ZnGeAs2 (space group R3m) was studied in r²SCAN, where its ΔEf equals -0.2 eV atom⁻¹. When ZnGeAs2 (I-42d) is measured, the formation enthalpy is -73.2 kJ/mol.

AlPSe4 (space group P222, orthorhombic) was studied in r²SCAN+rVV10, where its ΔEf equals -0.4 eV atom⁻¹.

Within r²SCAN+rVV10, AuGe3Te4 (space group Amm2, orthorhombic) is found to have a ΔEf of 0.0 eV atom⁻¹.

Within r²SCAN, ThScCBi (space group P4/nmm) is found to have a ΔEf of -0.7 eV atom⁻¹.

Within r²SCAN+rVV10, C8H7BaNO5 (space group P-1, triclinic) is found to have a ΔEf of -0.8 eV atom⁻¹.

Within r²SCAN, Rb2ThTeO6 (space group Fm-3m) is found to have a ΔEf of -2.3 eV atom⁻¹.

Li3MnV(PO4)2F2 (space group P-1, triclinic) was studied in r²SCAN+U, where its ΔEf equals -2.7 eV atom⁻¹.

Tl8Bi (space group I4/mmm) was studied in r²SCAN, where its ΔEf equals 0.0 eV atom⁻¹.

Within r²SCAN+U, CoGa2TeO8 (space group Cmmm, orthorhombic) is found to have a ΔEf of -1.5 eV atom⁻¹.

EuGa2O(BO3)2 (space group C2) was studied in r²SCAN, where its ΔEf equals -2.5 eV atom⁻¹.

Within r²SCAN+rVV10, Fr2Pu3S6 (space group C2/m, monoclinic) is found to have a ΔEf of -1.9 eV atom⁻¹.

RhF5 (space group C2/c) was studied in r²SCAN+rVV10, where its ΔEf equals -1.5 eV atom⁻¹.

Within r²SCAN, V2CrGa2 (space group C2/m) is found to have a ΔEf of -0.2 eV atom⁻¹.

Within r²SCAN, Np4PuS10 (space group I4/m) is found to have a ΔEf of -1.9 eV atom⁻¹.

HoBe13 (space group Fm-3c, cubic) was studied in r²SCAN, where its ΔEf equals -0.2 eV atom⁻¹.

Tl2PbCeSe4 (space group P2/m, monoclinic) was studied in r²SCAN+rVV10, where its ΔEf equals -1.0 eV atom⁻¹.

Within r²SCAN, SrCo2Sn8 (space group Cccm, orthorhombic) is found to have a ΔEf of -0.1 eV atom⁻¹.

Within r²SCAN, ScAg3Zn4 (space group P4/mmm) is found to have a ΔEf of -0.1 eV atom⁻¹.

YTiS3 (space group P21/c, monoclinic) was studied in r²SCAN, where its ΔEf equals -1.9 eV atom⁻¹.

Within r²SCAN+U, MgMnF4 (space group Cm, monoclinic) is found to have a ΔEf of -3.3 eV atom⁻¹.

Within r²SCAN, Ba3MgIn3 (space group C2/m, monoclinic) is found to have a ΔEf of -0.5 eV atom⁻¹.

Within r²SCAN, La6ZnGe2 (space group Immm, orthorhombic) is found to have a ΔEf of -0.5 eV atom⁻¹.

Within r²SCAN, V2Rh6Pt (space group C2/m) is found to have a ΔEf of -0.3 eV atom⁻¹.

Sr2IrIn (space group Amm2, orthorhombic) was studied in r²SCAN, where its ΔEf equals -0.3 eV atom⁻¹.